{"compound": "Zn3Ga3Te2SeI3", "space_group": "P31m", "method": "rVV10", "bulk modulus [GPa]": 24}
{"compound": "V2BC", "space_group": "Amm2", "method": "PET-MAD-S 1.6 (machine-learned potential)", "bulk modulus [GPa]": 279}
{"compound": "TaW5Nb2 intermetallic", "space_group": "I4/mmm", "method": "GGA-PBEsol", "bulk modulus [GPa]": 272}
{"compound": "Sr3PCl3", "space_group": "Pm-3m", "method": "BEEF-vdW", "bulk modulus [GPa]": 33}
{"compound": "In2Al2PSb3", "space_group": "P-4m2", "method": "r2SCAN meta-GGA", "bulk modulus [GPa]": 55}
{"compound": "sodium zinc antimonide", "space_group": "P-6m2", "method": "PET-MAD-S 1.6 (machine-learned potential)", "bulk modulus [GPa]": 32}
{"compound": "YZrAg4 intermetallic", "space_group": "Cmmm", "method": "PET-OMat-S (machine-learned potential)", "bulk modulus [GPa]": 86}
{"compound": "indium manganese zinc fluoride In2MnZnF6", "space_group": "Fm-3m", "method": "MACE-MPA-0 (machine-learned potential)", "bulk modulus [GPa]": 67}